First-principles data

With RPBE//rev-vdW-DF2, we obtain for the reaction Ni(iPr-amd)2* + H* → Ni(iPr-amd)* + HiPr-amd* on Al-terminated Ni2Al3(10-11) (HiPr-amd: N,N'-diisopropylacetamidine, iPr-amd: N,N'-diisopropylacetamidinate) (remark: the barrier may be far too high, as the path may not begin at the reactant's lowest pose) a reaction barrier referenced to the separately adsorbed reactants of 1.63 eV.
With r²SCAN ΔSCF on r²SCAN+rVV10 geometries, we obtain for a C atom (bonded to N and 2 C) of intact adsorbed aniline on hydroxylated hexagonal La2O3(0001), with 10.0 OH per nm² (coverage 0.83 per nm²) (remark: not checked against measurements; one of several forms of this termination; the surface is metastable, as it has a lower form; a bond of the surface opens) an initial-state part of the C 1s shift (relative to C bonded to N and 2 C in gaseous aniline) of 0.10 eV.